Calculated properties

| Crystal | Case | Functional | Remark | Result |
|---|---|---|---|---|
| the aqueous cleavage of the Si-O bond of Si(OH)3-OGa(OH)2(H2O) (a cluster model of a silicate of Ga) by HF with H3O⁺ | 3 further explicit waters, etchant at 1 mol/L, its parts already together, associative path | PBE0-D3(BJ)/SMD//B3LYP-D4 | this method missed its lab check; includes the metal's uptake of water; the metal may hold too few waters; forms with a further bridge, which can be much lower, were left out | ΔG(separated reactants → adduct IM3) at 25 °C -2.8 kJ/mol; ΔG‡ of TS4 (H transfer) measured from the separated reactants at 25 °C -1.0 kJ/mol; G(INT4, adduct) − G(separated reactants) at 25 °C -24.4 kJ/mol; Gibbs energy change from the separated reactants to the fifth transition state (Si–O bond rupture) at 25 °C 4.4 kJ/mol; G_rel of the product complex (25 °C, reference: infinitely separated reactants) -29.8 kJ/mol |
| the aqueous cleavage of the Si-O bond of SiF3-OSn(OH)3 (a cluster model of a silicate of Sn) by H3PO4 | 3 further explicit waters, etchant at 1 mol/L, associative path | PBE0-D3(BJ)/SMD//B3LYP-D4 | this method missed its lab check; includes the metal's uptake of water; the metal may hold too few waters; forms with a further bridge, which can be much lower, were left out | ΔG(separated reactants → adduct IM3) at 25 °C -28.3 kJ/mol; G(INT4, adduct) − G(separated reactants) at 25 °C -25.1 kJ/mol; Gibbs energy change from the separated reactants to the fifth transition state (Si–O bond rupture) at 25 °C -0.2 kJ/mol; G_rel of the product complex (25 °C, reference: infinitely separated reactants) -27.1 kJ/mol |
| In–O bond-breaking reaction between HF2⁻ and In(OH)2(H2O)-OSi(OH)3 (indium silicate in the cluster approximation) under aqueous conditions | 3 additional explicit waters, etchant concentration 1 mol/L, via initial coordination of the entering group to the metal | PBE0-D3(BJ)/SMD//B3LYP-D4 | this method missed its lab check; includes the metal's uptake of water; the metal may hold too few waters; forms with a further bridge, which can be much lower, were left out | third-intermediate free energy relative to infinitely separated reactants (non-water ligand added to the metal, bond still intact, T = 25 °C) -43.6 kJ/mol; Gibbs free energy of the fourth transition state (In-O bond cleavage) relative to the separated reactants at 25 °C -28.9 kJ/mol; G_rel of the product complex (25 °C, reference: infinitely separated reactants) -47.7 kJ/mol |
| reaction of Si(NHSiH3)(NH2)2-NHSiH3 (Si3N4 cluster model) with two HF in water to break the Si–N bond | 3 more waters included explicitly, 1 mol dm⁻³ etchant with its components already associated, proceeds associatively | PBE0-D3(BJ)/SMD//B3LYP-D4 | this method missed its lab check | ΔG(separated reactants → adduct IM3) at 25 °C -86.1 kJ/mol; ΔG‡ of TS4 (H transfer) measured from the separated reactants at 25 °C -55.5 kJ/mol; G(INT4, adduct) − G(separated reactants) at 25 °C -52.9 kJ/mol; relative Gibbs energy of TS5 (H transfer, 25 °C, separated reactants = 0) -53.6 kJ/mol; ΔG(INT5, adduct) at 25 °C relative to separated reactants -55.1 kJ/mol; Gibbs energy ΔG of transition state 6 (silicon–nitrogen bond cleavage) at 25 °C referenced to the reactants at infinite separation -39.5 kJ/mol |
| Hf–O rupture in Hf(OH)3–OTi(OH)3 by O–O-retaining H2O2 in aqueous medium (cluster model, doped or mixed HfO2) | 3 additional explicit waters, etchant concentration 1 mol/L, via initial coordination of the entering group to the metal | ωB97M-V/SMD//B3LYP-D4 | this method missed its lab check; includes the metal's uptake of water; the metal may hold too few waters; forms with a further bridge, which can be much lower, were left out | third-intermediate free energy relative to infinitely separated reactants (non-water ligand added to the metal, bond still intact, T = 25 °C) -43.6 kJ/mol; Gibbs free energy of the fourth transition state (Hf-O bond cleavage) relative to the separated reactants at 25 °C -5.9 kJ/mol; G_rel of the product complex (25 °C, reference: infinitely separated reactants) -32.8 kJ/mol |
| acidic Si–O hydrolysis (cluster: Si(OH)F2-OSiH3, model for: SiO2, etchant: aq. H3O⁺) | associative attack at 1 molar etchant, with 6 more water molecules included explicitly | ωB97M-V/SMD//B3LYP-D4 | this method missed its lab check; probably too high, as the hydronium must stay beside the bond | ΔG(separated reactants → adduct IM3) at 25 °C 55.4 kJ/mol; G_rel of the product complex (25 °C, reference: infinitely separated reactants) 36.2 kJ/mol |
| Si–O bond scission in aqueous Si(OSiH3)2F-OSiH3, a molecular model of SiO2, by H2O with the aid of H3PO4 | associative attack at 1 molar etchant, with 3 more water molecules included explicitly | r²SCAN-D4/SMD//B3LYP-D4 | this method missed its lab check | ΔG(separated reactants → adduct IM3) at 25 °C 51.1 kJ/mol |
| aqueous cleavage of the Si-N bond of SiCl(OH)2-NHSiH3 (a cluster model of nitride with leftover Cl) by HO2⁻ (keeping its O-O bond) | associative attack at 1 molar etchant, with 3 more water molecules included explicitly | ωB97M-V/C-PCM//B3LYP-D4 | this method missed its lab check | ΔG(separated reactants → adduct IM3) at 25 °C -1.2 kJ/mol; Gibbs free energy of the fourth transition state (Si-N bond cleavage) relative to the separated reactants at 25 °C 6.5 kJ/mol; G_rel of the product complex (25 °C, reference: infinitely separated reactants) -38.1 kJ/mol |